DFT results

CaMgAu₂Al₂ (#164) by r²SCAN => ρλ along the worst axis 31.4 ×10⁻¹⁶ Ω m²
C₁₃H₁₁Cl₃O₂S₄Zn (#2) by r²SCAN+rVV10 => mean Bader effective charge QB of Zn 1.11 e, mean Bader effective charge QB of H 0.09 e, mean Bader effective charge QB of C 0.04 e, mean Bader effective charge QB of O -1.24 e, mean Bader effective charge QB of S 0.10 e, mean Bader effective charge QB of Cl -0.20 e